DFT results

PBE gives the (010) facet of orthorhombic ordered Ga0.5Al0.5P [#26] (film thickness 20.2 Å) a mean distance to the nearest neighbour of 2.358 Å, a distance between the film's outermost nuclei of 18.32 Å and a shortest distance between two atoms of 2.261 Å.
r2SCAN predicts that the (001) facet of AuCd-type MoIr (film thickness 14.4 Å) has a mean distance to the nearest neighbour of 2.702 Å, a distance between the film's outermost nuclei of 12.60 Å and a shortest distance between two atoms of 2.681 Å.
PBEsol gives the (100) facet of monoclinic Ti2BC [#11] (film thickness 4.4 Å) a mean distance to the nearest neighbour of 2.005 Å, a distance between the film's outermost nuclei of 3.017 Å and a shortest distance between two atoms of 1.744 Å.
PBE gives the (11-20) facet of rhombohedral ordered Cd0.5Hg0.5Te [#160] (film thickness 7.1 Å) a mean distance to the nearest neighbour of 2.814 Å, a distance between the film's outermost nuclei of 5.081 Å and a shortest distance between two atoms of 2.797 Å.
rev-vdW-DF2 predicts that an atomically thin sheet of orthorhombic germanium monosulfide [#62] (1L) has a mean distance to the nearest neighbour of 2.415 Å, a height between the outermost atoms of 2.579 Å, a lattice constant a of 3.675 Å and a lattice constant b of 4.324 Å.
PBEsol gives the (100) facet of tetragonal HfNbO4 [#119] (film thickness 6.0 Å) a mean distance to the nearest neighbour of 1.945 Å, a distance between the film's outermost nuclei of 4.979 Å and a shortest distance between two atoms of 1.839 Å.
PBE gives the (10-10) facet of L11 PtCu (film thickness 4.7 Å) a mean distance to the nearest neighbour of 2.562 Å, a distance between the film's outermost nuclei of 3.756 Å and a shortest distance between two atoms of 2.509 Å.
PBEsol predicts that the (110) facet of cubic LiBeIrCu [#216] (film thickness 9.8 Å) has a mean distance to the nearest neighbour of 2.334 Å, a distance between the film's outermost nuclei of 9.702 Å and a shortest distance between two atoms of 2.257 Å.